DFT results

Q: What does HSE06 on r2SCAN geometries give for Ce-doped α-Ga₂O₃ (R-3c) with 3.12% of the Ga sites substituted (1.3×10²¹ cm⁻³) (periodic array of neutral dopants, at the undoped r2SCAN lattice, no spin-orbit coupling) (remark: not checked against measurements; the valence band edge is ill-defined)?
A: The computed mean energy of the majority-spin Ce f level in the gap (above the valence band edge) is 3.71 eV, the computed bottom of the majority-spin Ce f level in the gap (above the valence band edge) is 3.71 eV, the computed top of the majority-spin Ce f level in the gap (above the valence band edge) is 3.71 eV, the filling of the majority-spin Ce f level in the gap is 100 % and the share on Ce of the majority-spin Ce f level in the gap is 98 %.